First-principles data

At the r²SCAN on r²SCAN+rVV10 geometries level, a C atom (bonded to 3 H and N; one of 3 alike) of intact adsorbed AlH3(NMe3) on clean (010)-oriented NiSi surface (Pnma convention, b shorter than a and c) (adsorbate coverage of 0.89 per nm²) (remark: the thin slab distorts; the surface is metastable, as it has a lower form; at best metastable, as a reacted form is lower) shows an atoms-in-molecules (AIM) charge on C in the ground state of 0.21 e and an initial-state C 1s CLS range over like atoms (max − min) of 0.13 eV.
According to r²SCAN on r²SCAN+rVV10 geometries, a C atom (bonded to 2 H, C and Zn, and to Ti of the surface; one of 2 alike) of intact adsorbed ZnEt2 on bare C54-phase TiSi2(001) (adsorbate coverage of 0.64 per nm²) (remark: the thin slab distorts; the surface is metastable, as it has a lower form) has an atoms-in-molecules (AIM) charge on C in the ground state of -0.30 e, a Bader atomic charge q(C) in the core-hole final state, hole charge counted of -1.13 e and a Bader electron gain ΔN of the adsorbate in response to core ionization (overestimates the transferred charge) of 0.51.
According to r²SCAN on r²SCAN+rVV10 geometries, a C atom (bonded to N and 2 C; C-N 1.36 Å, C-C 1.40 to 1.41 Å) of intact adsorbed benzotriazole on hydroxylated monoclinic HfO2(-111) surface (2.3 terminal OH/nm², 2.3 bridging OH/nm²) (adsorbate coverage of 0.76 per nm²) has an atoms-in-molecules (AIM) charge on C in the ground state of 0.46 e, a Bader atomic charge q(C) in the core-hole final state, hole charge counted of -0.82 e and a Bader electron gain ΔN of the adsorbate in response to core ionization (overestimates the transferred charge) of 0.11.
At the r²SCAN on r²SCAN+rVV10 geometries level, a C atom (bonded to H, O and C) of intact adsorbed MeCHO on O(2×2)/Ru(0001) surface with hcp-site O at 1/4 ML coverage (adsorbate coverage of 0.99 per nm²) shows an atoms-in-molecules (AIM) charge on C in the ground state of 0.88 e, a Bader atomic charge q(C) in the core-hole final state, hole charge counted of -0.23 e and a Bader electron gain ΔN of the adsorbate in response to core ionization (overestimates the transferred charge) of 1.04.
According to r²SCAN on r²SCAN+rVV10 geometries, a C atom (bonded to H and 2 C; C-C 1.38 to 1.41 Å; the higher in binding energy of 2 such) of gaseous benzotriazole (isolated, in vacuum) has an atoms-in-molecules (AIM) charge on C in the ground state of 0.13 e and a Bader atomic charge q(C) in the core-hole final state, hole charge counted of -1.20 e.
According to r²SCAN on r²SCAN+rVV10 geometries, a C atom (in CH3AlCl; bonded to 3 H and Al) of the adsorbed product of the step N-H* + AlMe2Cl → N-AlMeCl* + CH4 on AlN(10-10) surface with every topmost Al capped by one NH2 and every topmost N by one H (adsorbate coverage of 1.08 per nm²) (remark: the product may have lower forms) has an atoms-in-molecules (AIM) charge on C in the ground state of -0.68 e, a Bader atomic charge q(C) in the core-hole final state, hole charge counted of -1.35 e and a Bader electron gain ΔN of the adsorbate in response to core ionization (overestimates the transferred charge) of 0.15.
According to r²SCAN on r²SCAN+rVV10 geometries, a C atom (bonded to 2 H and 2 C) of gaseous propane (C3H8) (isolated, in vacuum) has an atoms-in-molecules (AIM) charge on C in the ground state of 0.03 e and a Bader atomic charge q(C) in the core-hole final state, hole charge counted of -1.10 e.
According to r²SCAN on r²SCAN+rVV10 geometries, a C atom (bonded to 3 H and In; one of 3 alike) of intact adsorbed InMe3 on Ir(111), with a quarter layer of O in fcc hollows (2×2) (coverage 0.98 per nm²) (remark: at best metastable, as a reacted form is lower) has an atoms-in-molecules (AIM) charge on C in the ground state of -0.36 e, a Bader atomic charge q(C) in the core-hole final state, hole charge counted of -1.21 e and a Bader electron gain ΔN of the adsorbate in response to core ionization (overestimates the transferred charge) of 0.42.
At the r²SCAN on r²SCAN+rVV10 geometries level, a C atom (in CH3; bonded to 3 H, and to 3 Mo of the surface) of reacted HfCp2Me2 (split into C11H13Hf (on Mo) and CH3 (on Mo)) on Mo(110) (clean surface) (adsorbate coverage of 0.89 per nm²) (remark: other products may be lower) shows an atoms-in-molecules (AIM) charge on C in the ground state of -0.51 e, a Bader atomic charge q(C) in the core-hole final state, hole charge counted of -1.26 e and a Bader electron gain ΔN of the adsorbate in response to core ionization (overestimates the transferred charge) of 0.64.
According to r²SCAN on r²SCAN+rVV10 geometries, a C atom (bonded to 2 H and 2 C; one of 2 alike) of gaseous bis(ethylcyclopentadienyl)ruthenium (Ru(EtCp)2) (isolated, in vacuum) has an atoms-in-molecules (AIM) charge on C in the ground state of 0.12 e and a Bader atomic charge q(C) in the core-hole final state, hole charge counted of -1.06 e.
At the r²SCAN on r²SCAN+rVV10 geometries level, a C atom (bonded to 2 H and 2 C; one of 2 alike) of intact adsorbed trimethyl(pyrrolidino)silane on bare TiN(100) surface (adsorbate coverage of 0.86 per nm²) (remark: the hole is probably overscreened in this small cell) shows a Bader atomic charge q(C) in the core-hole final state, hole charge counted of -1.11 e and a Bader electron gain ΔN of the adsorbate in response to core ionization (overestimates the transferred charge) of 0.61.
According to r²SCAN on r²SCAN+rVV10 geometries, a C atom (in CH3; bonded to 3 H, and to Al of the surface) of reacted AlMe2(OiPr) (split into C4H10AlO (on Al and O) and CH3 (on Al)) on clean α-Al2O3(0001) surface (adsorbate coverage of 0.73 per nm²) (remark: other products may be lower) has an atoms-in-molecules (AIM) charge on C in the ground state of -0.73 e, a Bader atomic charge q(C) in the core-hole final state, hole charge counted of -1.33 e and a Bader electron gain ΔN of the adsorbate in response to core ionization (overestimates the transferred charge) of 0.17.